| Formula | Space group | Functional | Result |
|---|---|---|---|
| Sr2In7Si | P-4m2 | DFT (r2SCAN) | Re εr at 633 nm wavelength -0.22; imaginary part of the dielectric function at 633 nm 23 |
| Nd2CoPtO6 | P21/c | r2SCAN+U | effective hole mass along a direction tilted 18° from the normal to the a–b plane 1.4 m_0; b-axis hole mass mh,b 2.7 m_0; hole effective mass at 18° from the a axis 3.2 m_0 |
| Ti3Fe2In | P4/mmm | DFT (r2SCAN) | avg. spin mag. moment per Fe integration sphere 1.96 Bohr magnetons |
| La6NiIn2 | P-62m | DFT (r2SCAN) | E_f -0.39 eV/atom |